Simulation summary

Within r²SCAN, Na2NiSe2 in #36 is found to have a density-of-states mass of conduction electrons of 2.8 m_e, an effective density of states for electrons at room temperature of 1.2e+20 per cm³, an energy separation to the next conduction band of 0.14 eV, a hole effective mass mh* of 2.5 m_e, a m*_DOS,h of 2.9 m_e and an effective density of states in the valence band at room temperature of 1.3e+20 per cm³.